Calculated properties

With r²SCAN, we obtain for an O atom (bonded to 1 In, 1 Ga and 1 Zn; 3.34 Å from the defect) at interstitial H (charge -1; as a hydroxyl; nearest metals Zn at 2.5 Å, In at 2.7 Å, Zn at 2.7 Å, Ga at 3.0 Å and Zn at 3.2 Å) in amorphous InGaZnO4 of low density (5.24 g/cm³) (remark: such values missed their lab check; a learned potential made the glass; metals trap two of the electrons, and in HSE06 such forms are almost never as stable as charge +1; includes a lasting rearrangement of the glass) a quadrupole coupling C_Q of ¹⁷O of -5.74 MHz and a field-gradient asymmetry η of 0.64.